Calculated properties

- Mo(110) (clean surface), MoO2Cl2 adsorbed on a full inhibitor layer of methoxytrimethylsilane (bound by SiMe3(OMe) → SiC4H11O* + ½ H2; 2.6 per nm²), cell footprint 1.54 nm²: r2SCAN+rVV10 shortest O–Mo distance between the molecule and the surface (O in the molecule, Mo in the surface) 2.00 Å, shortest Mo–Mo distance between the molecule and the surface 2.57 Å, height of the precursor Mo atom above the topmost heavy atom of the undisturbed layer -3.0 Å, total Bader charge of the adsorbed molecule -2.03 e